Calculated properties

| Compound | Symmetry | Theory | Result | experimental value |
|---|---|---|---|---|
| trigonal YInTeO6 | P-31c | r2SCAN | Te 5s orbital occupancy per atom 0.7; Te 5s-band center vs. VBM (occupied states) -8.85 eV; Te 5p orbital occupancy per atom 1.2; Te 5p-band center vs. VBM (occupied states) -4.87 eV; O 2p orbital occupancy per atom 5.0; O 2p-band center vs. VBM (occupied states) -2.01 eV | - |
| SeS | C2 | r²SCAN+rVV10 | formation energy relative to the convex hull 46 meV atom⁻¹; cohesive energy of the solid 2.84 eV atom⁻¹; mass density 3.40 g cm⁻³ | SeS (phase not stated): density = 3.2 g/cm³ |
| rhombohedral ZnGa4As4S | R3m | r2SCAN | shear modulus of elasticity 45.1 GPa; Young's modulus E 112 GPa; Poisson's ratio ν 0.24; mass density 5.06 g cm⁻³; B 72.6 GPa; universal elastic anisotropy index 0.50 | - |
| cubic HfNi7 | Fm-3m | r2SCAN | NN Hf–Ni separation 2.54 Å; dNN(Ni–Ni) 2.54 Å | - |
| monoclinic TlEu(SO4)2 | P2/c | r2SCAN | magnetization 0.39 T | - |
| Li3InRh2O6 | C2/m | r²SCAN shifted to the HSE06 gap | direct absorption edge (α = 1 μm⁻¹) 3.72 eV; calculated absorption onset relative to the band gap 0.10 eV; direct absorption edge (α = 10 μm⁻¹) 4.20 eV; optical absorption coefficient for vertical transitions at a wavelength of 589 nm 0.00 per μm; ideal solar conversion efficiency of a 0.5 micron thick PV cell without phonon-assisted absorption 0.5 % | - |
| tetragonal SrCaLa2Ru | P4/mmm | r2SCAN | NN La–Ru separation 2.75 Å; NN Ca–Ru separation 3.04 Å; NN Sr–Ca separation 3.88 Å | - |
| hexagonal BaLa2Si6 | P6/mmm | r2SCAN | Vzz at the Ba nucleus 2.93 ×10²¹ V/m²; Ba quadrupolar asymmetry parameter ηQ 0.00; abs(CQ) for Ba 16.7 MHz; highest NQR transition frequency for Ba 8.35 MHz; Vzz at the La nucleus -1.65 ×10²¹ V/m²; La quadrupolar asymmetry parameter ηQ 0.00 | - |
| PbSnS3 | Pnma | r²SCAN+rVV10 | calculated Eg (direct) 1.24 eV; calculated band gap with SOC 1.16 eV | band gap = 1.05 eV (orthorhombic) |
| monoclinic CeAsP4 | P2_1/m | r2SCAN | cell volume per atom 22.5 Å³/atom | - |
| Ba3Si2 | Cmmm | r2SCAN | cell volume per atom 37.5 Å³/atom | - |
| Y10RuZn3 | P63/mmc | r2SCAN | cell volume per atom 26.8 Å³/atom | - |
| cubic KTaO3 | - | r2SCAN | elastic constant C11 462 GPa; elastic constant C12 82.8 GPa; elastic constant C44 108 GPa | C11 = 393.6 GPa, C12 = 103 GPa (cubic, single crystal, 298 K), C44 = 107.1 GPa |
| monoclinic BaMgBe2F8 | C2/m | r2SCAN | electron mass 6° off the c-axis 0.77 m₀; electron mass transverse to that direction 0.57 m₀ | - |
| hexagonal RbBrF2 | P6_3/mmc | r2SCAN | Rb 4p orbital occupancy per atom 6.0; Rb 4p-band center vs. VBM (occupied states) -8.35 eV; Br 4p orbital occupancy per atom 4.6; Br 4p-band center vs. VBM (occupied states) -1.38 eV; F 2p orbital occupancy per atom 5.5; F 2p-band center vs. VBM (occupied states) -2.99 eV | - |
| orthorhombic Y3SnTe2 | Immm | r²SCAN+rVV10 | resistivity–mean free path product along the worst axis 28.4 ×10⁻¹⁶ Ω m² | - |